Simulation summary

Within HISS, near-interfacial H_i defect in an a-HfO2/a-SiO2 stack (distance to interface 2 = 0.4 Å, in a-SiO2, CN(O) = 1 at q = +1, CN(Si) = 1 at q = -1) (remark: one site in one model; the H stays a proton, with its electrons on the stack's own atoms; not converged with the cell's size; its depth differs with its charge; the same calculation in HSE06 missed its lab check) is found to have an effective U for charge state 0 of -3.01 eV. The reaction ZrCl3* + F* + HCl(g) → ZrCl4* + HF(g) at a top Zr atom (originally bonded to 6 F) on β-ZrF4(-111) (1.80 nm² cell) was studied in r2SCAN+rVV10 (remark: not checked against measurements; a state may be metastable), where its ΔE_uptake of the ligand equals 0.75 eV. an ordinary bond between two Si atoms near the boundary between SiO2 and Si0.5Ge0.5(001) epitaxially strained to Si (1.6 Å into the Si0.5Ge0.5 from interface 1, total charge 0, reaction: Si-Si + HF → Si-F + H-Si) was studied in HSE06 + transition-state theory with a kT/h prefactor (remark: one path at one site in one model; not checked against measurements), where its decadic logarithm of the forward rate constant in 1/s, corrected for zero-point energy, at 125 °C equals -11.4 and its decadic logarithm of the forward rate constant in 1/s, corrected for zero-point energy, at 400 °C equals -1.2. The etch step *MoI2 + *I → MoI3(g) (the Mo is an adatom, and takes I from the terrace) on Mo(110) with 0.9 I/nm² on the terrace (1.12 nm^2 surface supercell) was studied in rev-vdW-DF2//r2SCAN+rVV10 (remark: not checked against measurements; the open-shell product is less sure), where its overall barrier height with desorption, max(E_j − E_i) for state j after state i equals 7.49 eV. Within optB88-vdW//r2SCAN+rVV10, (benzene)(1,3-cyclohexadiene)ruthenium adsorbed on a full inhibitor layer of (dimethylamino)trimethylsilane (bound by SiMe3(NMe2) → SiC5H14N* + ½ H2; 1.9 per nm²), less one molecule per cell, on clean Ru(0001) (simulation cell cross-section 1.57 nm²) (remark: not checked against measurements) is found to have a non-dissociative adsorption energy (negative if bound) of -1.75 eV. Within TASK on r2SCAN geometries, GaN:Si (P63mc, [Si] = 1.2×10²¹ cm⁻³, 2.78% of Ga sites) (neutral dopants arranged periodically, fixed undoped r2SCAN cell, without spin-orbit interaction) (remark: not checked against measurements) is found to have a doping-induced valence band edge shift (aligned at the host cores) of -0.051 eV, a fraction of spectral weight preserved at the valence band edge of 93 %, a silicon character of the valence band edge of 0.2 %, a conduction-band shift ΔE_c relative to the undoped crystal, aligned at the host cores of -0.087 eV, an unfolded weight at the conduction band edge E_c of 99 % and a Si character of the CBM of 0.8 %. gas-phase AsOI2 fragmenting into AsOI and atomic iodine was studied in PBE0-D3(BJ)//ωB97X-D3(BJ) (remark: not checked against measurements), where its energy required to break the bond at T = 0 K equals 0.65 eV. a lone Al atom on free-standing graphene with a 4-vacancy cluster comprising one C site and its three adjacent sites was studied in RPBE on r2SCAN+rVV10 geometries (remark: not checked against measurements; leaving the opening costs more), where its energy barrier for passing through the monolayer from the landing site equals 1.00 eV. Within rev-vdW-DF2//r2SCAN+rVV10, the reaction Mo(CO)6 → Mo(CO)5* + CO at a full inhibitor layer of methanesulfonic acid (bound by MeSO3H + OH* → CH3SO3* + H2O; 3.6 per nm²), less one molecule per cell, on amorphous Al2O3 with 7.2 OH per 100 Å² of surface (simulation cell cross-section 1.11 nm²) (remark: not checked against measurements; one patch of a glass that a learned potential made; the slab has a lower form) is found to have a reaction energy to the adsorbed products, relative to the separated reactants of 1.44 eV and a net reaction energy with reactants and products at infinite separation of 1.48 eV. Within CCSD(T)//ωB97X-D3(BJ), the gas-phase dissociative electron attachment e⁻ + XeF2 → XeF⁻ (as loosely held pieces) + F (remark: not checked against measurements) is found to have a thermodynamic threshold energy at 0 K of -0.97 eV. Within HSE06 ΔSCF on r2SCAN+rVV10 geometries, a Cl atom (bonded to Hf, and to Zn of the surface) of intact adsorbed HfCl4 on pristine am-InGaZnO4 surface (coverage 0.86 × 10¹⁴ cm⁻²) (remark: not checked against measurements; one small patch, and a learned potential made the glass) is found to have a Cl 2p3/2 XPS chemical shift referenced to the Cl atom bonded to Hf in the free HfCl4 molecule of -1.09 eV. the lithium–zirconium neutral-atom pair in isolation (lowest electronic state found, head-on collision, vs. center-of-mass energy) was studied in scalar-relativistic r2SCAN (remark: not checked against measurements; r2SCAN's free Zr atom has a configuration that isn't the lowest in CCSD(T)), where its minimum interatomic separation R_min in a collision at 1 eV equals 1.857 Å, its minimum interatomic separation R_min in a collision at 3 eV equals 1.604 Å, its minimum interatomic separation R_min in a collision at 10 eV equals 1.269 Å, its minimum interatomic separation R_min in a collision at 30 eV equals 1.004 Å, its minimum interatomic separation R_min in a collision at 100 eV equals 0.720 Å and its minimum interatomic separation R_min in a collision at 300 eV equals 0.501 Å. The etch step (*Si)2SiF2 + HF(g) → (*Si)SiF3 + *SiH (HF breaking the Si-Si back bond; once the site has reacted with 1 F2) on (100)-oriented Si0.5Ge0.5 with a 2×1 surface whose dimer atoms each carry one F (target Si starting with two Si–F bonds (1.59, 1.59 Å) and two Si–Si bonds (2.33, 2.34 Å), 2.34 Å bond severed, in-plane cell area 1.22 nm²) was studied in transition-state theory on HSE06-D3(BJ)//r2SCAN+rVV10 with a ωB97M-V cluster correction (remark: r2SCAN+rVV10 missed its lab check on barriers; one random arrangement of the alloy), where its log10 of the rate of passage through the TS in s⁻¹ per free site from the gas-phase reactant at 1 Torr and 25 °C equals -18.0, its log10 of the rate of passage through the TS in s⁻¹ per free site from the gas-phase reactant at 1 Torr and 250 °C equals -9.3, its log10 of the rate of passage through the TS in s⁻¹ per free site from the gas-phase reactant at 1 Torr and 600 °C equals -4.5, its log₁₀[k(25 °C)/s⁻¹] for reaction from the adsorbed complex equals -14.8, its log₁₀[k(250 °C)/s⁻¹] for reaction from the adsorbed complex equals -3.4 and its log₁₀[k(600 °C)/s⁻¹] for reaction from the adsorbed complex equals 2.7. Within HSE06 (partly with r2SCAN force constants) + T-matrix and Boltzmann transport, substitutional antimony on the carbon site in 4H-SiC (polytype 4H, hexagonal C lattice position, uncharged, 1 unpaired e⁻, defects at 1E20/cm³) (remark: the same calculation in r2SCAN missed its lab check; leaves out scattering by the defect's spin or reorientation; from a small supercell, whose images affect the defect strongly) is found to have a mean phonon-defect scattering rate at 2 THz (force-constant perturbation only) of 0.11 ns⁻¹, a mean phonon-defect scattering rate at 3 THz (force-constant perturbation only) of 0.63 ns⁻¹, a mean phonon-defect scattering rate at 4 THz (force-constant perturbation only) of 2.4 ns⁻¹, a mean phonon-defect scattering rate at 6 THz (force-constant perturbation only) of 61 ns⁻¹, a mean phonon-defect scattering rate at 8 THz (force-constant perturbation only) of 140 ns⁻¹ and a mean phonon-defect scattering rate at 12 THz (force-constant perturbation only) of 100 ns⁻¹. a free-standing (001) nanosheet of β-Ga2O3 (C2/m) containing 6 layers of cations (2 H2O adsorbed per side per 37 Å², (2×1) surface unit cell, indices of the 12.2 × 3.0 × 5.8 Å bulk cell) was studied in one-shot HSE06 on r2SCAN+rVV10 orbitals and geometries (remark: not checked against measurements), where its energy relative to the bulk β (C2/m) phase and free H2O at 0 K equals -34.8 meV per cation. Within DD-r2SCAN, N on O's site in alpha-quartz SiO2 (P3221) (net spin 2 μB at charge +1 and 1 μB at charge 0) (remark: such barriers missed their lab check, and real ones can be far lower) is found to have a hole capture barrier E_b (classical, CCD, initial charge state q = 0) of 0.42 eV and a Marcus hole-capture barrier, q = 0 of 0.29 eV.